Task: estimate the DFT (PBE) result for Fe8CN (Fm-3m).
Answer: formation energy 0.04 eV per atom

Q: What does PET-OMat-S (machine-learned potential) give for CoRu (P4/mmm)?
A: The formation energy is 0.18 eV per atom.

Q: What does DFT (PBE) give for Pb2Sn4S3Se3 (P2/m)?
A: The formation energy is -0.47 eV per atom.

Q: What does rev-vdW-DF2 give for TiBNP (P-6m2)?
A: The formation energy is -0.65 eV per atom.